{"formula": "CaLaBi", "sg": "Cmm2", "case": "2 + 2 superlattice", "xc": "PBEsol", "mean distance from Ca to its 5 nearest neighbours [Å]": 3.366}